Computed values

PBE0-D3(BJ)/SMD//B3LYP-D4 predicts that the aqueous cleavage of the Sn-O bond of Sn(CH3)(OH)2-OSn(OH)2CH3 (a cluster model of a tin-oxo resist) by OH⁻ (3 additional explicit water molecules, 1 M etchant, hydrolysis) (remark: this method missed its lab check; no saddle was found, so a constrained structure stands in for it; includes the metal's uptake of water; the metal may hold too few waters; forms with a further bridge, which can be much lower, were left out) has a Gibbs energy of the transition state relative to the separated reactants (Sn-O breaks, 25 °C) of -18.0 kJ/mol. r2SCAN with semicore states gives an In atom (bonded to 5 O at 2.07 to 2.18 Å) in amorphous In-Ga-Zn-O (In:Ga:Zn = 2:1:1) (melt-quench model no. 2, without defects) (remark: such values missed their lab check, which had only other elements; a learned potential made the glass) a quadrupole coupling C_Q of ¹¹⁵In of 153 MHz. r2SCAN+rVV10 gives an O atom (in CO; bonded to C) of reacted Cr(CO)6 (split into C5CrO5 (on Ni and Si) and CO (on Ni)) on pristine (010) facet of Pnma NiSi (smallest lattice constant b) (0.89 nm⁻² coverage) (remark: the thin slab distorts; the surface is metastable, as it has a lower form; other products may be lower) a bond length O-C of 1.14 Å and a height above the adsorbate-free surface's top heavy atom of 2.9 Å. scalar-relativistic Hartree-Fock gives an isolated pair of neutral Ag and Cd atoms (lowest electronic state found, relative to the separate atoms) (remark: not checked against measurements) an interaction energy (0.8 Å apart) of 628.4 eV, an interaction energy (0.9 Å apart) of 394.8 eV, an interaction energy (1 Å apart) of 257.1 eV, an interaction energy (1.1 Å apart) of 168.7 eV, an interaction energy (1.2 Å apart) of 112.9 eV and an interaction energy (1.3 Å apart) of 76.43 eV.